Calculated properties

According to GGA-PBEsol, GeSi<sub>5</sub>N<sub>8</sub> [No. 6] ((010)-plane biaxial strain: -1.2%) has a volume per atom of 10.7 Å³/atom.

According to DFT-LDA, Pb2GeSi [R3m] has a volume per atom of 26.7 Å³/atom.

According to GGA-PBEsol, a freestanding sheet of titanium diselenide has a work function φ of 5.34 eV.

At the GGA-PBE level, Cd<sub>5</sub>Se<sub>2</sub>Te<sub>3</sub> [No. 8] shows a directional harmonic mean hole mass ⟨1/m<sub>h</sub>*⟩⁻¹ of 0.121 m_e.

According to GGA-PBEsol, Ga<sub>4</sub>PAsSb<sub>2</sub> [No. 8] ((001)-plane biaxial strain: +0.8%) has a cell length a of 13.74 angstrom, a unit-cell parameter b of 4.160 angstrom, a c of 7.109 angstrom, a crystal density of 5.221 g/cc, a mean nearest-neighbor separation of 2.469 angstrom and a shortest center-to-vertex distance in the As coordination polyhedron of 2.468 angstrom.

According to GGA-PBEsol, MgZnO<sub>2</sub> [No. 6] (+1.5% shear deformation between [001] and [010]) (remark: doubtful) has a directional harmonic mean hole mass ⟨1/m<sub>h</sub>*⟩⁻¹ of 0.776 m_e.

At the GGA-PBEsol level, B<sub>4</sub>N<sub>2</sub>AsP [No. 1] (+1% strain applied along the [001] axis) shows a cell length a of 3.269 angstrom, a unit-cell parameter b of 5.099 angstrom, a c of 5.562 angstrom, a crystal density of 3.624 g/cc, a mean nearest-neighbor separation of 1.621 angstrom and a shortest center-to-vertex distance in the P coordination polyhedron of 1.892 angstrom.

According to r²SCAN, sodium sulfide [No. 194] has a calculated energy band gap of 2.48 eV.